Simulation summary

## Ti2Co2Cu2PbAl in P-4m2
SevenNet-l3i5 (machine-learned potential) results
frequency of the lowest Γ-point optical mode (negative values denote imaginary frequencies): 30.50 1/cm

## monoclinic C8H10N2O3 in Cc, at 4 GPa
PET-OMat-S+D3(BJ) (machine-learned potential) results
frequency of the lowest Γ-point optical mode (negative values denote imaginary frequencies): 65.53 1/cm

## MnInSi in Pnma
MACE-MPA-0 (machine-learned potential) results
remark: doubtful: it relaxed to a cell whose proportions differ from the given one's by over 8%
frequency of the lowest Γ-point optical mode (negative values denote imaginary frequencies): -65.15 1/cm

## tetragonal Cu5Hg2Al in I4/mmm
DFT (PBEsol) results
frequency of the lowest Γ-point optical mode (negative values denote imaginary frequencies): -46.90 1/cm

## orthorhombic CrOs3 in Pmmn
DFT (PBEsol) results
frequency of the lowest Γ-point optical mode (negative values denote imaginary frequencies): 118.2 1/cm

## Re3PtS4Te4 in R3m
MACE-MPA-0 (machine-learned potential) results
frequency of the lowest Γ-point optical mode (negative values denote imaginary frequencies): 55.88 1/cm

## FeCoAl2 in P4/mmm
EAM (force field) results
frequency of the lowest Γ-point optical mode (negative values denote imaginary frequencies): 163.1 1/cm

## orthorhombic Pb3Zn2Se2Te3 in Immm
MACE-MPA-0 (machine-learned potential) results
frequency of the lowest Γ-point optical mode (negative values denote imaginary frequencies): -116.9 1/cm

## tetragonal BaLaFe2O6 in P4/mmm
PET-OMat-S (machine-learned potential) results
frequency of the lowest Γ-point optical mode (negative values denote imaginary frequencies): 59.60 1/cm

## orthorhombic LaYAl2O6 in Imm2
MACE-MPA-0 (machine-learned potential) results
frequency of the lowest Γ-point optical mode (negative values denote imaginary frequencies): 49.93 1/cm

## Ge8Si7C in R3m
PET-OMat-S (machine-learned potential) results
frequency of the lowest Γ-point optical mode (negative values denote imaginary frequencies): 40.19 1/cm

## trigonal InCdTiCl6 in P312
SevenNet-l3i5 (machine-learned potential) results
frequency of the lowest Γ-point optical mode (negative values denote imaginary frequencies): 32.38 1/cm

## monoclinic Ga5AlP4As2 in Cm
PET-OMat-S (machine-learned potential) results
frequency of the lowest Γ-point optical mode (negative values denote imaginary frequencies): 62.70 1/cm

## tetragonal MgLuCu2 in P4/mmm
MACE-MPA-0 (machine-learned potential) results
frequency of the lowest Γ-point optical mode (negative values denote imaginary frequencies): 97.70 1/cm

## rhombohedral InRhF6 in R-3
PET-MAD-S 1.6 (machine-learned potential) results
frequency of the lowest Γ-point optical mode (negative values denote imaginary frequencies): 148.4 1/cm

## NiAs-type titanium monoantimonide in P6_3/mmc
r2SCAN meta-GGA results
frequency of the lowest Γ-point optical mode (negative values denote imaginary frequencies): 141.8 1/cm